DFT results

wurtzite GaAs in P63mc, (10-10) surface, 10.3 Å film by DFT (LDA) => IP 5.1 eV [experiment: GaAs (F-43m): ionisation energy 5.5 eV (photoemission threshold)]
2H-MoTe2 in P63/mmc, free-standing 2D crystal, 2L by DFT (LDA) => average electron effective mass 0.53 m₀
WTeS in C2/m, free-standing 2D crystal, 1 monolayer by vdW-DF2 => cleavage energy Ecl 0.3 J/m^2
WMoSe3Te in Pmn21 by HSEsol => theoretical VBM–CBM gap 1.1 eV